Calculated properties

Task: estimate the ωB97M-V//ωB97X-D3(BJ) result for the gas-phase dissociative electron attachment e⁻ + PH(NEt2)2 → PH(NEt2)⁻ + NEt2 (remark: not checked against measurements).
Answer: thermochemical onset at 0 K 2.07 eV

Q: What does PBEsol + Landauer transport give for W replacing Ni at a (011) twin boundary in NiSi (MnP-type) (segregant areal density 1.51 nm^-2) (remark: the same calculation in r2SCAN missed its lab check on pure metals' clean boundaries; may not be converged)?
A: The change in specific resistance relative to the clean grain boundary is 0.13 fΩ m², the area-normalized resistance is 1.91 fΩ m², the R̄ is 52.2 % and the areal Landauer conductance is 0.2727 ×10¹⁵ S/m².

Q: What does r2SCAN ΔSCF on r2SCAN+rVV10 geometries give for a surface Hf atom (bonded to 6 O; 0.9 Å below the adsorbate-free surface's top heavy atom) beside reacted SiMe3(NHSiMe3) (split into C3H10NSi (on Hf) and C3H9Si (on O)) on bare (001) surface of monoclinic HfO2 (adsorbed at an areal density of 0.95/nm²) (remark: its lab check passed, but had no case like this; the surface is metastable, as it has a lower form; other products may be lower; less sure for a transition metal in a compound)?
A: The hafnium 4f7/2 core-electron binding energy shift (ΔCEBE) from the same level in the substrate is -0.15 eV, the Hf 4f7/2 core-level shift excluding final-state screening, relative to the same line of the substrate is -0.25 eV and the final-state contribution to the Hf 4f7/2 core-level shift relative to the substrate peak is 0.10 eV.

Task: estimate the RPBE on r2SCAN geometries result for Si migration by the vacancy mechanism in Ru2Al3 in I4/mmm (starting from Si on Ru's site and a vacancy of Ru, whose lowest pair has Si moved to Al's site) (remark: the same calculation in r2SCAN missed its lab check; may not be converged with the cell's size; an upper bound).
Answer: activation energy of diffusion at a fixed vacancy concentration 1.86 eV